Relaxed structures from a DFT study of SiMe3(NMe2) adsorbed on bare amorphous Al2O3

They can include metastable forms and reference structures, such as a clean host or a free molecule. Learned potentials proposed many of the starting structures, and made any amorphous part.

A slab (Al36C5H21NO57Si), relaxed in r2SCAN+rVV10 with the first 52 atoms held:
121
Lattice="10.3634 0 0 -0.0736 10.699 0 0 0 31" pbc="T T F"
H 0.559 4.656 5
H 9.607 0.713 5.199
H 5.632 10.403 5.731
O 0.467 5.129 5.829
O 9.748 10.666 5.761
H 9.216 6.821 6.071
O 5.081 10.394 6.52
H 5.85 3.325 6.611
H 1.074 0.032 6.696
O 8.667 6.339 6.703
O 9.895 2.857 6.856
O 7.309 9.059 6.923
O 7.394 1.112 7.008
O 5.21 2.731 7.013
O 2.407 3.369 7.13
Al 9.449 4.684 7.081
Al 1.776 5.05 7.104
O 2.843 6.349 7.106
Al 8.641 10.293 7.097
O 1.708 0.529 7.281
Al 1.059 2.227 7.485
Al 5.694 1.061 7.626
O 7.882 4.029 7.639
O 9.609 8.793 7.656
Al 8.473 2.212 7.85
Al 5.698 9.097 7.78
Al 8.071 7.673 7.858
O 3.776 9.044 8.201
Al 3.864 3.176 8.336
O 0.419 4.942 8.326
O 9.387 0.712 8.424
Al 3.141 7.388 8.432
O 4.031 1.361 8.509
O 6.329 7.542 8.528
Al 2.936 10.63 8.5
O 5.972 10.427 8.972
Al 6.879 4.149 9.114
O 0.801 2.328 9.245
O 5.134 4.168 9.174
Al 10.305 8.272 9.16
O 1.593 7.613 9.329
O 9.011 7.104 9.36
O 7.605 2.534 9.503
O 2.728 4.054 9.619
Al 0.226 0.58 9.739
O 4.096 6.629 9.674
Al 0.954 4.024 9.782
O 1.936 10.629 9.955
O 7.274 5.504 10.122
Al 5.875 6.843 10.183
O 9.971 9.604 10.252
Al 4.009 4.947 10.604
Al 5.886 10.11 10.681
Al 8.95 6.032 10.777
Al 8.094 1.831 10.995
O 10.156 4.619 11.005
Al 1.832 7.176 11.052
O 6.291 8.395 11.15
O 9.777 1.37 11.179
O 7.246 0.373 11.475
O 0.109 7.342 11.496
O 2.458 5.628 11.626
O 5.209 5.946 11.643
O 4.394 10.535 11.557
O 4.571 3.482 11.708
Al 2.522 10.359 11.681
O 2.549 8.519 11.928
Al 10.096 9.016 11.934
O 2.346 1.489 12.223
O 7.578 2.798 12.413
Al 0.595 1.379 12.52
O 8.525 5.821 12.493
O 0.773 10.317 12.551
Al 3.498 2.628 12.835
Al 6.914 8.345 12.827
O 8.544 9.069 12.775
Al 5.922 3.272 12.856
Al 9.899 4.66 12.9
Al 7.792 10.636 13.136
O 0.004 2.885 13.193
Al 4.847 0.036 13.337
Al 2.388 5.379 13.391
Al 5.13 6.057 13.362
O 4.998 1.803 13.524
O 6.28 9.865 13.598
Al 2.686 8.363 13.741
Al 8.728 2.638 13.859
O 2.962 3.861 13.874
O 6.084 4.655 13.93
O 0.719 5.565 13.857
O 3.535 6.699 13.897
O 6.443 7.087 13.861
O 3.439 9.9 13.989
Al 7.743 5.758 14.138
O 8.674 0.977 14.187
O 8.695 4.237 14.433
O 1.175 8.134 14.51
Al 0.109 6.869 14.951
O 8.78 6.819 15.074
H 1.919 4.731 16.203
H 2.772 6.284 16.263
H 9.962 9.464 16.317
H 2.582 9.096 16.531
H 9.895 4.628 16.648
C 2.024 5.667 16.758
N 0.719 6.375 16.799
H 8.82 8.471 17.216
C 9.768 9.007 17.29
C 10.065 5.439 17.358
H 9.12 5.962 17.49
C 2.457 8.736 17.553
H 2.371 5.429 17.769
Si 0.811 7.909 17.8
H 3.305 8.1 17.813
H 9.656 9.811 18.023
H 2.496 9.609 18.211
H 0.047 5.03 18.311
C 0.653 7.401 19.593
H 10.025 7.019 19.839
H 1.389 6.646 19.88
H 0.833 8.278 20.221

A slab (Al36C5H21NO57Si), relaxed in r2SCAN+rVV10 with the first 52 atoms held:
121
Lattice="10.3634 0 0 -0.0736 10.699 0 0 0 31" pbc="T T F"
H 0.559 4.656 5
H 9.607 0.713 5.199
H 5.632 10.403 5.731
O 0.467 5.129 5.829
O 9.748 10.666 5.761
H 9.216 6.821 6.071
O 5.081 10.394 6.52
H 5.85 3.325 6.611
H 1.074 0.032 6.696
O 8.667 6.339 6.703
O 9.895 2.857 6.856
O 7.309 9.059 6.923
O 7.394 1.112 7.008
O 5.21 2.731 7.013
O 2.407 3.369 7.13
Al 9.449 4.684 7.081
Al 1.776 5.05 7.104
O 2.843 6.349 7.106
Al 8.641 10.293 7.097
O 1.708 0.529 7.281
Al 1.059 2.227 7.485
Al 5.694 1.061 7.626
O 7.882 4.029 7.639
O 9.609 8.793 7.656
Al 8.473 2.212 7.85
Al 5.698 9.097 7.78
Al 8.071 7.673 7.858
O 3.776 9.044 8.201
Al 3.864 3.176 8.336
O 0.419 4.942 8.326
O 9.387 0.712 8.424
Al 3.141 7.388 8.432
O 4.031 1.361 8.509
O 6.329 7.542 8.528
Al 2.936 10.63 8.5
O 5.972 10.427 8.972
Al 6.879 4.149 9.114
O 0.801 2.328 9.245
O 5.134 4.168 9.174
Al 10.305 8.272 9.16
O 1.593 7.613 9.329
O 9.011 7.104 9.36
O 7.605 2.534 9.503
O 2.728 4.054 9.619
Al 0.226 0.58 9.739
O 4.096 6.629 9.674
Al 0.954 4.024 9.782
O 1.936 10.629 9.955
O 7.274 5.504 10.122
Al 5.875 6.843 10.183
O 9.971 9.604 10.252
Al 4.009 4.947 10.604
Al 5.885 10.11 10.68
Al 8.951 6.034 10.778
Al 8.093 1.83 10.994
O 10.154 4.616 11.006
Al 1.831 7.176 11.051
O 6.29 8.395 11.148
O 9.776 1.371 11.179
O 7.246 0.371 11.474
O 0.107 7.341 11.493
O 2.457 5.628 11.621
O 5.21 5.948 11.644
O 4.395 10.536 11.554
O 4.566 3.485 11.711
Al 2.522 10.358 11.684
O 2.545 8.518 11.93
Al 10.096 9.015 11.935
O 2.347 1.491 12.224
O 7.576 2.798 12.41
Al 0.596 1.378 12.519
O 8.526 5.825 12.495
O 0.771 10.318 12.55
Al 3.495 2.631 12.841
Al 6.912 8.344 12.824
O 8.543 9.066 12.778
Al 5.921 3.273 12.856
Al 9.897 4.656 12.899
Al 7.789 10.634 13.136
O 0.001 2.881 13.196
Al 4.845 0.038 13.333
Al 2.388 5.381 13.385
Al 5.129 6.06 13.363
O 4.997 1.805 13.524
O 6.276 9.863 13.596
Al 2.678 8.367 13.748
O 0.719 5.564 13.849
Al 8.724 2.634 13.858
O 2.959 3.866 13.881
O 6.082 4.657 13.929
O 3.533 6.7 13.895
O 6.447 7.088 13.863
O 3.432 9.906 13.979
Al 7.74 5.753 14.135
O 8.661 0.976 14.193
O 8.689 4.234 14.427
O 1.166 8.13 14.51
Al 0.113 6.857 14.954
O 8.782 6.797 15.094
H 2.717 6.013 16.2
H 1.082 4.287 16.256
H 9.258 9.055 16.49
H 9.761 4.632 16.666
N 0.699 6.299 16.791
C 0.431 4.841 16.936
H 2.375 7.594 16.911
C 2.155 6.529 16.979
H 0.559 9.399 16.952
H 7.903 6.431 17.331
C 9.968 9.015 17.318
H 2.484 6.148 17.949
H 0.63 4.51 17.961
Si 10.097 7.292 17.996
H 9.611 9.686 18.104
C 8.437 6.511 18.277
H 8.506 5.525 18.742
H 7.86 7.153 18.949
C 0.686 7.284 19.607
H 1.624 7.838 19.553
H 0.908 6.273 19.957
H 0.068 7.76 20.373

A slab (Al36C5H21NO57Si), relaxed in r2SCAN+rVV10 with the first 52 atoms held:
121
Lattice="10.3634 0 0 -0.0736 10.699 0 0 0 31" pbc="T T F"
H 0.559 4.656 5
H 9.607 0.713 5.199
H 5.632 10.403 5.731
O 0.467 5.129 5.829
O 9.748 10.666 5.761
H 9.216 6.821 6.071
O 5.081 10.394 6.52
H 5.85 3.325 6.611
H 1.074 0.032 6.696
O 8.667 6.339 6.703
O 9.895 2.857 6.856
O 7.309 9.059 6.923
O 7.394 1.112 7.008
O 5.21 2.731 7.013
O 2.407 3.369 7.13
Al 9.449 4.684 7.081
Al 1.776 5.05 7.104
O 2.843 6.349 7.106
Al 8.641 10.293 7.097
O 1.708 0.529 7.281
Al 1.059 2.227 7.485
Al 5.694 1.061 7.626
O 7.882 4.029 7.639
O 9.609 8.793 7.656
Al 8.473 2.212 7.85
Al 5.698 9.097 7.78
Al 8.071 7.673 7.858
O 3.776 9.044 8.201
Al 3.864 3.176 8.336
O 0.419 4.942 8.326
O 9.387 0.712 8.424
Al 3.141 7.388 8.432
O 4.031 1.361 8.509
O 6.329 7.542 8.528
Al 2.936 10.63 8.5
O 5.972 10.427 8.972
Al 6.879 4.149 9.114
O 0.801 2.328 9.245
O 5.134 4.168 9.174
Al 10.305 8.272 9.16
O 1.593 7.613 9.329
O 9.011 7.104 9.36
O 7.605 2.534 9.503
O 2.728 4.054 9.619
Al 0.226 0.58 9.739
O 4.096 6.629 9.674
Al 0.954 4.024 9.782
O 1.936 10.629 9.955
O 7.274 5.504 10.122
Al 5.875 6.843 10.183
O 9.971 9.604 10.252
Al 4.009 4.947 10.604
Al 5.932 10.133 10.688
Al 8.92 6.004 10.777
Al 8.122 1.907 11.023
O 10.085 4.54 10.995
Al 1.838 7.178 11.053
O 9.816 1.394 11.197
O 6.335 8.408 11.151
O 7.284 0.413 11.492
O 2.434 5.614 11.602
O 5.199 5.972 11.643
O 0.117 7.366 11.575
O 4.423 10.528 11.558
O 4.574 3.522 11.74
Al 2.558 10.355 11.657
O 2.583 8.517 11.905
Al 10.093 9.064 11.925
O 2.399 1.476 12.211
O 7.6 3 12.24
Al 0.649 1.378 12.51
O 8.518 5.838 12.518
O 0.805 10.318 12.549
Al 3.537 2.63 12.848
Al 6.002 3.282 12.831
Al 6.921 8.365 12.844
O 8.569 9.104 12.829
Al 9.685 4.41 12.851
Al 7.861 0.005 13.159
Al 4.854 0.03 13.34
O 0.088 2.775 13.388
Al 2.308 5.313 13.361
Al 5.089 6.062 13.36
O 5.032 1.799 13.518
O 6.295 9.88 13.605
O 0.595 5.443 13.695
Al 2.688 8.322 13.715
O 2.894 3.813 13.892
O 6.045 4.668 13.948
O 3.465 6.644 13.888
O 6.417 7.093 13.856
O 3.479 9.834 13.999
Al 7.662 5.688 14.139
O 8.576 1.003 14.301
Al 10.233 6.925 14.292
O 8.617 4.151 14.404
O 1.102 8.082 14.371
Al 9.197 2.551 14.632
H 1.262 0.245 14.886
O 8.757 6.736 15.076
H 2.017 1.808 15.335
C 1.635 0.854 15.714
H 2.489 0.296 16.103
H 1.093 3.751 16.189
H 8.874 10.2 16.257
H 9.941 4.648 16.411
N 9.735 2.543 16.517
C 0.161 3.792 16.755
Si 0.345 1.062 17.019
H 7.928 3.547 16.975
H 7.831 1.771 17.053
C 9.493 10.307 17.149
H 10.1 9.4 17.225
C 8.454 2.638 17.273
H 0.379 3.901 17.819
H 8.846 10.348 18.027
H 8.643 2.683 18.349
H 1.904 2.183 18.618
C 1.108 1.44 18.681
H 1.551 0.518 19.067
H 0.379 1.779 19.422

A slab (Al36C5H21NO57Si), relaxed in r2SCAN+rVV10 with the first 52 atoms held:
121
Lattice="10.3634 0 0 -0.0736 10.699 0 0 0 31" pbc="T T F"
H 0.559 4.656 5
H 9.607 0.713 5.199
H 5.632 10.403 5.731
O 0.467 5.129 5.829
O 9.748 10.666 5.761
H 9.216 6.821 6.071
O 5.081 10.394 6.52
H 5.85 3.325 6.611
H 1.074 0.032 6.696
O 8.667 6.339 6.703
O 9.895 2.857 6.856
O 7.309 9.059 6.923
O 7.394 1.112 7.008
O 5.21 2.731 7.013
O 2.407 3.369 7.13
Al 9.449 4.684 7.081
Al 1.776 5.05 7.104
O 2.843 6.349 7.106
Al 8.641 10.293 7.097
O 1.708 0.529 7.281
Al 1.059 2.227 7.485
Al 5.694 1.061 7.626
O 7.882 4.029 7.639
O 9.609 8.793 7.656
Al 8.473 2.212 7.85
Al 5.698 9.097 7.78
Al 8.071 7.673 7.858
O 3.776 9.044 8.201
Al 3.864 3.176 8.336
O 0.419 4.942 8.326
O 9.387 0.712 8.424
Al 3.141 7.388 8.432
O 4.031 1.361 8.509
O 6.329 7.542 8.528
Al 2.936 10.63 8.5
O 5.972 10.427 8.972
Al 6.879 4.149 9.114
O 0.801 2.328 9.245
O 5.134 4.168 9.174
Al 10.305 8.272 9.16
O 1.593 7.613 9.329
O 9.011 7.104 9.36
O 7.605 2.534 9.503
O 2.728 4.054 9.619
Al 0.226 0.58 9.739
O 4.096 6.629 9.674
Al 0.954 4.024 9.782
O 1.936 10.629 9.955
O 7.274 5.504 10.122
Al 5.875 6.843 10.183
O 9.971 9.604 10.252
Al 4.009 4.947 10.604
Al 5.925 10.13 10.687
Al 8.92 6.007 10.781
Al 8.116 1.907 11.024
O 10.092 4.551 10.993
Al 1.836 7.181 11.056
O 9.807 1.388 11.186
O 6.329 8.407 11.153
O 7.274 0.413 11.486
O 2.437 5.618 11.603
O 5.2 5.972 11.647
O 0.114 7.366 11.569
O 4.419 10.523 11.563
O 4.576 3.523 11.74
Al 2.555 10.354 11.664
O 2.577 8.517 11.919
Al 10.089 9.062 11.925
O 2.4 1.476 12.213
O 7.6 2.996 12.246
Al 0.646 1.376 12.486
O 8.518 5.824 12.525
O 0.799 10.319 12.553
Al 3.537 2.634 12.846
Al 6.003 3.282 12.834
Al 6.916 8.362 12.846
O 8.561 9.101 12.822
Al 9.705 4.427 12.85
Al 7.855 0.001 13.144
Al 4.847 0.035 13.346
O 0.105 2.794 13.334
Al 2.32 5.325 13.361
Al 5.098 6.062 13.365
O 5.03 1.803 13.522
O 6.288 9.881 13.607
O 0.608 5.458 13.706
Al 2.683 8.338 13.733
O 2.897 3.82 13.891
O 3.474 6.656 13.892
O 6.426 7.089 13.863
O 6.056 4.665 13.953
O 3.448 9.87 14.009
Al 7.675 5.676 14.153
O 8.6 1.002 14.26
O 8.654 4.144 14.434
Al 10.249 6.922 14.351
O 1.108 8.086 14.405
Al 9.241 2.541 14.595
O 8.753 6.737 15.093
H 1.711 1.913 15.348
H 0.683 0.456 15.514
H 0.978 4.015 15.909
C 1.012 1.379 15.995
H 8.689 10.127 16.238
H 6.955 2.035 16.26
N 10.207 2.272 16.275
C 0.365 3.602 16.713
H 1.532 1.125 16.922
H 9.902 4.284 16.907
C 7.417 2.361 17.196
H 7.488 3.451 17.176
C 8.934 10.4 17.265
Si 9.059 1.538 17.503
H 9.879 9.92 17.528
H 0.981 3.491 17.608
H 8.162 9.978 17.914
H 6.725 2.094 18
C 9.705 1.954 19.202
H 0.376 1.631 19.339
H 9.648 3.02 19.429
H 9.102 1.425 19.945

A slab (Al36C5H21NO57Si), relaxed in r2SCAN+rVV10 with the first 52 atoms held:
121
Lattice="10.3634 0 0 -0.0736 10.699 0 0 0 31" pbc="T T F"
H 0.559 4.656 5
H 9.607 0.713 5.199
H 5.632 10.403 5.731
O 0.467 5.129 5.829
O 9.748 10.666 5.761
H 9.216 6.821 6.071
O 5.081 10.394 6.52
H 5.85 3.325 6.611
H 1.074 0.032 6.696
O 8.667 6.339 6.703
O 9.895 2.857 6.856
O 7.309 9.059 6.923
O 7.394 1.112 7.008
O 5.21 2.731 7.013
O 2.407 3.369 7.13
Al 9.449 4.684 7.081
Al 1.776 5.05 7.104
O 2.843 6.349 7.106
Al 8.641 10.293 7.097
O 1.708 0.529 7.281
Al 1.059 2.227 7.485
Al 5.694 1.061 7.626
O 7.882 4.029 7.639
O 9.609 8.793 7.656
Al 8.473 2.212 7.85
Al 5.698 9.097 7.78
Al 8.071 7.673 7.858
O 3.776 9.044 8.201
Al 3.864 3.176 8.336
O 0.419 4.942 8.326
O 9.387 0.712 8.424
Al 3.141 7.388 8.432
O 4.031 1.361 8.509
O 6.329 7.542 8.528
Al 2.936 10.63 8.5
O 5.972 10.427 8.972
Al 6.879 4.149 9.114
O 0.801 2.328 9.245
O 5.134 4.168 9.174
Al 10.305 8.272 9.16
O 1.593 7.613 9.329
O 9.011 7.104 9.36
O 7.605 2.534 9.503
O 2.728 4.054 9.619
Al 0.226 0.58 9.739
O 4.096 6.629 9.674
Al 0.954 4.024 9.782
O 1.936 10.629 9.955
O 7.274 5.504 10.122
Al 5.875 6.843 10.183
O 9.971 9.604 10.252
Al 4.009 4.947 10.604
Al 5.903 10.106 10.675
Al 8.948 6.058 10.812
Al 8.11 1.83 10.987
O 10.138 4.622 11.017
Al 1.83 7.167 11.044
O 6.316 8.387 11.137
O 9.788 1.38 11.175
O 7.259 0.372 11.477
O 0.101 7.329 11.474
O 4.407 10.531 11.535
O 2.467 5.624 11.619
O 5.211 5.958 11.642
O 4.58 3.468 11.671
Al 2.533 10.366 11.667
O 2.55 8.527 11.891
Al 10.137 9.005 11.961
O 2.369 1.508 12.199
O 7.608 2.811 12.399
Al 0.625 1.401 12.495
O 0.79 10.345 12.533
O 8.514 5.867 12.573
Al 3.52 2.633 12.824
Al 5.935 3.245 12.795
Al 6.951 8.311 12.796
O 8.569 9.061 12.798
Al 9.889 4.675 12.91
Al 7.792 10.624 13.138
O 0.006 2.877 13.203
Al 4.86 0.026 13.308
Al 2.4 5.376 13.386
Al 5.126 6.063 13.351
O 5.024 1.791 13.492
O 6.28 9.825 13.567
Al 2.675 8.38 13.707
O 0.731 5.56 13.823
Al 8.737 2.63 13.862
O 3.023 3.879 13.864
O 6.061 4.623 13.863
O 3.537 6.72 13.881
O 6.481 7.075 13.877
O 3.443 9.908 13.956
O 8.591 0.986 14.23
Al 7.636 5.643 14.239
O 1.098 8.175 14.328
O 8.719 4.236 14.444
Al 0.394 6.805 15.085
O 8.949 6.844 15.264
H 6.451 8.839 15.796
H 4.923 5.107 16.137
H 5.165 6.866 16.085
N 6.932 5.719 16.32
H 2.374 6.006 16.428
H 6.783 3.632 16.545
H 7.893 9.52 16.543
C 5.494 5.941 16.553
Si 8.034 7.092 16.62
C 7.152 8.717 16.619
C 1.33 6.202 16.707
H 8.392 4.288 16.882
C 7.325 4.467 16.998
H 0.948 5.261 17.114
H 1.366 6.927 17.524
H 5.271 6 17.625
H 6.613 8.861 17.559
H 7.075 4.505 18.064
C 8.908 6.907 18.245
H 9.49 5.994 18.343
H 9.578 7.751 18.419
H 8.153 6.924 19.037
